An In atom occupying a Ga lattice site next to an O vacancy defect in β-Ga2O3 (C2/m) (charge +1, spin 1/2, on the Ga site with 4 O at a mean 1.84 Å and the O site with 3 Ga at a mean 1.91 Å, about Cs symmetry, nucleus: O with 2 Ga at 1.82 to 1.92 Å and 1 In at 2.05 Å, 2.05 Å from the atom with the most spin, mean of 2 alike) was studied in HSE06 (remark: this charge is never the stable one), where its oxygen-17 hyperfine interaction tensor eigenvalue closest to zero equals -20.9 MHz, its principal component of A(¹⁷O) with the second-largest magnitude equals -21.4 MHz, its ¹⁷O principal hyperfine coupling constant (largest in magnitude) equals -52.3 MHz and its core spin-polarisation contribution to A_iso(¹⁷O) equals 8.12 MHz.
a bilayer of GaSe-type In2SSe (S-In-In-Se from the bottom) on InSe in AbbA BaaB stacking (sites lettered from the bottom, anions in capitals, strained to a common lattice) was studied in optB86b-vdW (remark: not checked against measurements), where its potential step (top vacuum minus bottom vacuum) equals 149.5 mV, its interlayer C-mode frequency (rigid-layer approximation) equals 12.6 cm⁻¹ and its rigid-layer LBM frequency equals 24.8 cm⁻¹.
Within r²SCAN on HSE06 geometries, a vanadium atom occupying an Al lattice site in α-Al2O3 (charge 0, spin 1, about C3 symmetry, nucleus: Al with 6 O at 1.85 to 1.97 Å, 3.52 Å from the atom with the most spin, mean of 6 alike) (remark: the isotropic part lacks core polarization) is found to have a ²⁷Al isotropic hyperfine coupling constant of 3.72 MHz and a ²⁷Al anisotropic hyperfine constant b (A∥ = a + 2b) of 0.62 MHz.
Within HSE06 on r²SCAN+rVV10 geometries, Ge-substituted wurtzite Zn0.67Mg0.33O (cation-site fraction 4.17%) with compensating cation vacancies (cation-site fraction 4.17%) (stress-free, one quasi-random Zn28Mg16Ge2O48 cell, lowest unconstrained path found for polarization reversal in 48 formula units) (remark: not checked against measurements) is found to have a polarization switching barrier of 34.1 meV per formula unit.
Within HSE06, a Nb atom occupying a Zr lattice site next to a Si atom occupying a Zr lattice site in m-ZrO2 (in its lowest form at each charge) (remark: the supercell may bias an open shell's anisotropy; not checked against measurements) is found to have a biaxial strain coefficient of the formation energy, (001) plane, tensile strain positive, charge state q = 0 of 147 meV/% and a slope of defect formation energy vs. axial tensile strain, uniaxial stress in the [100] direction, q = 0 of -31 meV/%.
A Ba atom occupying an Al lattice site in monoclinic ScAl7N8 (Cm) (an ordered alloy, on the 2a site with 4 N neighbours at a mean 1.91 Å) was studied in HSE06 (remark: a charge may not be stable; a lower state may be missing; a further charge may be stable; not checked against measurements), where its maximum stable charge state equals 3 e.
Within transition-state theory on PBEsol with r²SCAN+rVV10's prefactor, an isolated Pd adatom at a close-packed step edge of Ag(100) (remark: the same calculation in r2SCAN+rVV10 missed its lab check on barriers) is found to have a hop-over (roll-over) step-descent rate per path at 25 °C of 2.2e-08 s⁻¹, a hop-over (roll-over) step-descent rate per path at 100 °C of 0.00025 s⁻¹, a hop-over (roll-over) step-descent rate per path at 250 °C of 10 s⁻¹ and a hop-over (roll-over) step-descent rate per path at 400 °C of 3700 s⁻¹.
Within TASK on r²SCAN geometries, AlAs (F-43m) with 6.25% of the As atoms replaced by S (1.4×10²¹ cm⁻³) (periodic array of neutral dopants, at the undoped r2SCAN lattice, no spin-orbit coupling) (remark: not checked against measurements) is found to have a number of free electrons per dopant atom of 1.
gaseous V(NtBu)Br3 (name: tribromo(tert-butylimido)vanadium) was studied in binary-encounter-Bethe (BEB) theory on G0W0 levels//ωB97X-D3(BJ) (remark: not checked against measurements), where its peak electron-impact TICS equals 29.5 Å² and its electron energy at the peak of the ionisation cross section equals 69 eV.
Within LAK on r²SCAN geometries, an In atom (bonded to 6 O; 3.16 Å from the defect) at interstitial H (charge -1; as H on metal; nearest metals In at 1.8 Å, In at 2.2 Å, Zn at 2.8 Å, In at 3.2 Å and Ga at 3.4 Å) in amorphous In-Ga-Zn oxide (In:Ga:Zn = 3:2:1) (remark: such values missed their lab check, which had only other elements; a learned potential made the glass; usually not the lowest form at this charge) is found to have a quadrupole coupling constant C_Q of ¹¹⁵In of 155 MHz.
A gain peak (mostly the O-H stretch of weakly hydrogen-bonded OH bonded to Si; the higher in wavenumber of 2 such) in the infrared difference spectrum (after less before, reacting groups only, field normal to the surface, 20 cm-1 line width) of the step Sn-O-H* + HfCl4 → Sn-O-HfCl3* + HCl (earlier: SnCl4 binds at O-H and loses Cl as HCl, then H2O replaces the grafted group's Cl with OH, releasing HCl (three times)) on α-cristobalite SiO2(101) slab bearing 4.9 single silanols (≡Si-OH) per square nanometer of surface (1.6 nm² cell) was studied in r²SCAN+rVV10 (remark: such values missed their lab check in r2SCAN+rVV10; the product may have lower forms), where its harmonic normal-mode frequency equals 3778 cm⁻¹.
orthorhombic antipolar HfO2 (space group No. 61, Pbca) containing lanthanum on 6.25% and tantalum on 6.25% of its cation sites (clamped to the polar phase's (001) plane at +2% biaxial strain, in its own lowest orientation, one quasi-random Hf28La2Ta2O64 cell) was studied in HSE06 on r²SCAN+rVV10 geometries (remark: not checked against measurements), where its ΔE_HOMO relative to the polar Pca2_1 film, aligned at the anions equals 0.07 eV and its lowest unoccupied level relative to that of the polar Pca21 film, aligned at the anions equals -0.18 eV.
Within PBE0-D3(BJ)/SMD//B3LYP-D4, Sc-O bond breaking by HF2⁻(aq) in Sc2O3 modeled as a ScCl2(H2O)-OSc(OH)2(H2O) cluster (3 further explicit waters, etchant at 1 mol/L, a path on which the metal first binds the new group) (remark: this method missed its lab check; the metal has fewer neighbors than in many solids, so may react far more easily than its film; the metal may hold too few waters; ωB97M-V's barriers on metals are below measured ones; forms with a further bridge, which can be much lower, were left out) is found to have a largest free energy barrier at 25 °C measured from the reactants or any preceding minimum of 44.7 kJ/mol and a log10 of the pseudo-first-order Eyring rate constant per bond in s⁻¹ at 25 °C and 1 mol/L etchant of 5.0.
A Zr atom occupying an Y lattice site next to an O self-interstitial in cubic Y2O3 (Ia-3) (charge 0, spin 1/2, on the Y site with 6 O at a mean 2.28 Å, about C1 symmetry, nucleus: Y with 6 O at 2.25 to 2.30 Å, 4.15 Å from the atom with the most spin) was studied in r²SCAN on HSE06 geometries (remark: this charge is never the stable one), where its Voronoi atomic spin population ρ equals 0.004 electrons.
the gas-phase conversion of W(NH2)3Cl3 to W(NH2)4Cl2 via protonolysis by NH3 with release of HCl was studied in CCSD(T)//ωB97X-D3(BJ) (remark: the same calculation in ωB97M-V missed its lab check on activation energies; its basis overbinds saddles with such heavy atoms, so the barrier is probably too low), where its TS enthalpy at 298 K relative to separated reactants (singlet pathway, step 2 of 2) equals 27.5 kJ/mol.
Within r²SCAN with semicore states, an O atom (bonded to 3 In and 1 Zn at 1.99 to 2.29 Å) in a-InZnO (In:Zn = 2:1) (defect-free, quenched sample 8) (remark: such values missed their lab check; a learned potential made the glass) is found to have an oxygen-17 quadrupolar coupling C_Q of -1.95 MHz.
an extra Ti atom in amorphous LaAlO3 (charge +1, Fermi level at mid-gap, mean over cells' lowest sites) was studied in PBEsol on r²SCAN geometries (remark: not checked against measurements; a learned potential made the glass; charge or spin leaves the guest in some cells), where its formation energy in the Ti-rich limit (bulk Ti reference) equals -0.05 eV and its E_sol vs. isolated Ti atom equals -5.87 eV.
Within r²SCAN ΔSCF on r²SCAN+rVV10 geometries, a surface Zn atom (bonded to 4 O; 1.3 Å below the adsorbate-free surface's top heavy atom) beside intact adsorbed SiH4 on hydroxylated wurtzite ZnO(0001), with 5.6 bridging OH per nm² (coverage 0.92 per nm²) (remark: its lab check passed, but had no case like this; the slab has an unscreened polarization field; the slab's own field lowers the top's lines by roughly 0.2 eV against the substrate's; at best metastable, as a reacted form is lower; a bond of the surface opens) is found to have a XPS chemical shift of Zn 2p3/2 from the substrate component of 0.41 eV and an initial-state contribution to the substrate-referenced zinc 2p3/2 binding-energy shift of 0.21 eV.
amorphous indium tungsten zinc oxide (In:W:Zn = 3:1:2 in atomic ratio) with interstitial hydrogen (155-atom sample no. 5, Fermi level at the conduction band minimum, against ½H2) was studied in HSE06 (relaxed in HSE06) (remark: a learned potential made the glass; not checked against measurements; includes a lasting rearrangement of the glass), where its formation energy of a hydroxyl with two nearby trapped electrons at the most stable site in charge state -1 equals -1.49 eV.
Within r²SCAN-D4/SMD//B3LYP-D4, Ge-H bond cleavage in GeH2(SiH3)-H, a SiGe cluster model, by aqueous acid hydrolysis with H3O⁺ (3 further explicit waters, etchant at 1 mol/L, direct path with no adduct) (remark: this method missed its lab check; the change with temperature is unreliable; ωB97M-V's barriers for Ge and SiGe are far above those from measured etch rates) is found to have a log10 of the pseudo-first-order Eyring rate constant per bond in s⁻¹ at 80 °C and 1 mol/L etchant of -8.6 and a log10 of the pseudo-first-order Eyring rate constant per bond in s⁻¹ at 160 °C and 1 mol/L etchant of -6.2.
Within r²SCAN+rVV10, a short-circuited Pt(111)/wurtzite Al0.67Sc0.33N(0001)/Pt(111) capacitor (8 cation planes thick, ordered alloy with zigzag chains of the rarer cation, fcc Pt strained to fit the film, single domain, with In in place of all the outermost cations at its top interface, polarized away from the top interface) (remark: not checked against measurements; an interface reacted) is found to have an out-of-plane polarization Pz of the film's central structure, evaluated at zero field with the nonpolar layered hexagonal phase as the reference of 103.2 μC cm⁻², an electric flux density D at mid-thickness of the film of 101.9 μC cm⁻² and a through-thickness strain in the middle of the film relative to bulk strained to the same in-plane lattice of -0.3 %.
Within rev-vdW-DF2, the Langmuir–Hinshelwood step acac(ad) + O(ad) → CH3C(O)CHC(CH2)O(ad) + OH(ad) on Ir(100) (acac: acetylacetonate) (remark: not checked against measurements) is found to have a surface reaction energy ΔE, each adsorbate in its own cell of -0.58 eV.
An O atom (bonded to 1 Ga and 3 Zn; to 1 Ga and 2 Zn without the defect; 3.77 Å from the defect) at an O vacancy (charge +2; the missing O was bonded to 2 Ga and 1 Zn; nearest metals Ga at 3.0 Å, Zn at 3.0 Å, Ga at 3.0 Å, Ga at 3.0 Å and Ga at 3.7 Å) in amorphous Ga-Zn oxide (Ga:Zn = 1:1) was studied in HSE06 on r²SCAN geometries (remark: such values missed their lab check; a learned potential made the glass; includes a lasting rearrangement of the glass), where its oxygen-17 quadrupolar coupling C_Q equals -3.69 MHz.
an added La atom in a-W50Si20N30 (relaxed from the largest voids, mean over sites) was studied in RPBE on r²SCAN geometries (remark: the same calculation in r2SCAN missed its lab check; a learned potential made the glass; other atoms move most in some hops; some hops end in hardly any well; single hops understate the barrier to diffusion), where its single-hop diffusion barrier, easiest hop equals 2.87 eV and its solution energy at the transition state of the lowest-barrier hop (bulk La reference) equals 1.46 eV.
Within r²SCAN+rVV10, Pd(111) slab, initially bare, with F surface coverage of 5.1 atoms per square nanometre (0.79 nm² cell) (remark: from a provisional projection; its electronic state is in doubt; r2SCAN+rVV10's magnetism here may be an artefact) is found to have a mean ICOHP of the intact Pd–Pd back bonds before modification, for surface Pd bonded to 1 F of the added atoms of -0.91 eV and a back-bond strength as mean ICOHP after modification, intact Pd–Pd bonds of surface Pd bonded to 1 added F of -0.85 eV.
Within DD-PBE0 on HSE06 geometries, a P vacancy defect next to a H interstitial defect in 3C-GaP (charge +1, spin 1/2, about Cs symmetry, nucleus: P with 4 Ga at 2.34 to 2.36 Å, 2.34 Å from the atom with the most spin) (remark: this charge is never the stable one; the isotropic part lacks core polarization) is found to have an isotropic hfcc a(³¹P) of 91.1 MHz and an axial hyperfine parameter b of phosphorus-31 (with A∥ = a + 2b) of 19.8 MHz.
Within r²SCAN + T-matrix and Boltzmann transport, a Cl atom occupying a C lattice site in 4H-SiC (4H polytype, hexagonal (h) C site, charge -1, no free-carrier scattering, 1e20 defects/cm³) (remark: this method missed its lab check on dopants that give free carriers; the defect's scattering is probably a little low) is found to have an avg. phonon-defect relaxation rate 1/τ_def (f = 2 THz) of 0.19 ns⁻¹, an avg. phonon-defect relaxation rate 1/τ_def (f = 3 THz) of 1.2 ns⁻¹, an avg. phonon-defect relaxation rate 1/τ_def (f = 4 THz) of 5.4 ns⁻¹, an avg. phonon-defect relaxation rate 1/τ_def (f = 6 THz) of 110 ns⁻¹, an avg. phonon-defect relaxation rate 1/τ_def (f = 8 THz) of 180 ns⁻¹ and an avg. phonon-defect relaxation rate 1/τ_def (f = 12 THz) of 130 ns⁻¹.
Within r²SCAN, Ta (Im-3m) (in shear on (123) along [11-1], other stresses relaxed) is found to have a d_min(Ta-Ta) at the first peak of stress, over neighbour pairs of the unstrained structure of 2.83 angstrom and a d_max(Ta–Ta) at the first stress peak, over neighbour pairs of the unstrained crystal of 3.42 angstrom.
Within r²SCAN+rVV10, perovskite CaTiO3 with 3 Nd for Ca and 3 Al for Ti in 8 formula units (one quasi-random cell, stress-free, space group P1, pseudocubic axes a ≤ b ≤ c) (remark: not checked against measurements; the perovskite cell's tilts and polarity may come from its cation order; includes local shifts around the defects) is found to have a mean polar displacement Δ_Ti along a of 0.002 angstrom, a mean Ti polar displacement ⟨ub⟩ of 0.027 angstrom and a mean Ti polar displacement ⟨uc⟩ of 0.040 angstrom.
An O atom (bonded to 1 In and 3 Zn; 3.74 Å from the defect) at an O vacancy (charge +2; the missing O was bonded to 4 Zn; nearest metals Zn at 1.9 Å, Zn at 1.9 Å, Zn at 2.1 Å, Zn at 2.3 Å and Zn at 3.4 Å) in amorphous In-Zn oxide (In:Zn = 1:5) was studied in HSE06 on r²SCAN geometries (remark: such values missed their lab check; a learned potential made the glass; includes a lasting rearrangement of the glass), where its oxygen-17 quadrupolar coupling C_Q equals 1.46 MHz.
Within DD-r²SCAN, Mn on Hf's site in HfSiO4 (I41/amd) (net spin 5 μB at charge +2 and 4 μB at charge +1) (remark: the spin is unsure) is found to have an ε(2+/+) − Ev of 0.94 eV and an Ec − ε(2+/+) of 7.64 eV.
Within a mean-field microkinetic model on rev-vdW-DF2 (worse than guessing on published processes), thermal ALD of copper on Cu(111) from Cu(acac)(P(CH3)3) then HCHO (doses: 10 Pa for 2 s then 100 Pa for 10 s, with 5 s purges, acac: acetylacetonate) (remark: this model missed its lab check; the model has no sink for the precursor's carbon, so any that stays limits growth; self-limited growth, with solid C favoured; growth that counts as self-limited may still rise with the dose) is found to have a net Cu gain per ALD cycle at a substrate temperature of 400 °C of 15 atoms/nm².